Simulation summary

compound	space group	system	theory	remark	out-of-plane strain ε_⊥ for the (0001) orientation [%]
NaSn2As2	R-3m	+0.75% biaxial strain in the (0001) plane	DFT (r2SCAN)	-	-0.449
CrVSe2Te2	P-6m2	+1.5% biaxial strain in the (0001) plane	rev-vdW-DF2	-	-1.303
ZrNb₃Mo₂N₆	P3m1	under biaxial strain of +1.2% in the (0001) plane	DFT (PBE)	-	-0.568
Ge2SbGaTe5	P3m1	+1.6% biaxial strain in the (0001) plane	rev-vdW-DF2	-	-1.895
CuSbPCl	P3m1	under biaxial strain of -0.75% in the (0001) plane	PBE+D3(BJ)	doubtful	0.887
Sb₂Se₂Te	R3m	under biaxial strain of -1% in the (0001) plane	PBE+D3(BJ)	-	1.093
hexagonal Li3P	P63/mmc	+3% biaxial strain in the (0001) plane	DFT (PBEsol)	-	-0.178
Au₃In₂	P3̄m1	under biaxial strain of -1% in the (0001) plane	DFT (PBE)	-	0.827
ordered In₀.₄Ga₀.₆As	R3m	under biaxial strain of -1% in the (0001) plane	DFT (PBE)	-	0.495
Mo₃InTe₃	P6₃/m	under biaxial strain of -3% in the (0001) plane	DFT (r2SCAN)	-	0.795
Cd4S3Te	P3m1	-2.4% biaxial strain in the (0001) plane	DFT (PBEsol)	-	2.182
Sn3SiO8	R-3	-1% biaxial strain in the (0001) plane	DFT (PBEsol)	-	0.527
SnMoS4	P-6m2	-2% biaxial strain in the (0001) plane	PBE+D3(BJ)	-	0.699
Pd3Sn	P-6m2	+2.4% biaxial strain in the (0001) plane	DFT (LDA)	-	-2.550
WS₂	P6₃/mmc	under biaxial strain of -1.2% in the (0001) plane	PBE+D3(BJ)	-	0.410
PbSiP₂	P3m1	under biaxial strain of -0.5% in the (0001) plane	PBE+D3(BJ)	-	0.118
ordered In₀.₅Ga₀.₅Se	R3m	under biaxial strain of +2% in the (0001) plane	PBE+D3(BJ)	-	-1.448
YFeO₃	P6₃/mmc	under biaxial strain of +4.5% in the (0001) plane	DFT (r2SCAN)	not the ground state	-5.458
ordered Ge₀.₅Sn₀.₅TaC	P3m1	under biaxial strain of -0.5% in the (0001) plane	DFT (LDA)	-	0.416
MoNiP₂	P3̄m1	under biaxial strain of +0.8% in the (0001) plane	DFT (PBEsol)	-	-0.647
MoRu₃	P6₃/mmc	under biaxial strain of +1.5% in the (0001) plane	DFT (r2SCAN)	-	-0.943
ordered PbS₀.₂₅Se₀.₅Te₀.₂₅	R3m	under biaxial strain of -0.5% in the (0001) plane	DFT (PBE)	-	0.505
Co₁₁Pd₃	P3m1	under biaxial strain of -1.2% in the (0001) plane	DFT (PBEsol)	-	0.755
Pb₆S₅Se	P3̄m1	under biaxial strain of -1.2% in the (0001) plane	DFT (PBE)	-	1.194